First-principles data

* β-Si3N4 (space group P63/m), +1.2% uniaxial strain along [1-100]: PBE static dielectric constant κ 8.2; vs experiment: unstrained Si3N4 (P63/m): static permittivity = 7.9 (ceramic, hot-pressed, at 10 GHz)
* hexagonal GaN, ε_biax = +1.6% in the (112̄0) plane: PBEsol static dielectric constant κ 10.9; vs experiment: unstrained GaN (wurtzite, P63mc): static permittivity = 10